| Compound | Symmetry | Case | Functional | Remark | Result |
|---|---|---|---|---|---|
| layered lithium niobite | - | Cd replacing Nb (CdNb), 1 of 8 replaced | HSE | - | computed energy separation between the highest filled and lowest empty states 0.203 eV; maximum spin magnetic moment on a single atom 0.432 μ_B |
| GeNbSc | - | thin (001)-oriented layer, ≈7-Å-thick layer with the outermost Sc substituted by As, indices in the ordered crystal's lattice basis | HSE | - | computed Eg 0.00 eV |
| CuRu2Ti3 | P4/mmm | neutral Ti-on-Cu antisite (TiCu), 24 atoms/cell | r²SCAN | - | electronic density of states near the Fermi level (within about 0.4 eV) 0.777 states/eV per atom |
| F2Fe2OSe2Sr2 | I4/mmm | neutral Fe interstitial (Fe_i), 36 atoms/cell | r²SCAN | - | largest atomic shift in the host crystal 1.126 angstrom |
| Na2TlInS4 | P2/m | Hg substituting for Tl, 1 in 4 | DD-r2SCANH | doubtful | computed widest band gap in the vicinity of the Fermi level 0.744 eV |
| W2SSeTe2 | P3m1 | P substituting for Se, 1 in 4 | r2SCAN+rVV10 | - | substitutional energy 1.12 eV |
| FePd12Ti3 | P-6m2 | neutral Ti vacancy (VTi) (site 1 of 2), 48 atoms per supercell, pure elements as reference | MS0 | doubtful: it includes the strain energy of another functional's geometry | formation enthalpy 4.42 eV |
| Cd3Mg2S4Te | R3m | - | mBEEF | doubtful: it includes the strain energy of another functional's geometry | enthalpy of formation -0.96 eV per atom |